gaseous PdF3, name: palladium trifluoride | binary-encounter-Bethe (BEB) theory on G0W0 levels//ωB97X-D3(BJ) (remark: not checked against measurements) | total cross section for ionization by electron impact at 15 eV: 0.248 Å² | total cross section for ionization by electron impact at 20 eV: 1.72 Å² | total cross section for ionization by electron impact at 30 eV: 4.36 Å² | total cross section for ionization by electron impact at 50 eV: 7.06 Å² | total cross section for ionization by electron impact at 70 eV: 8.16 Å² | total cross section for ionization by electron impact at 100 eV: 8.66 Å²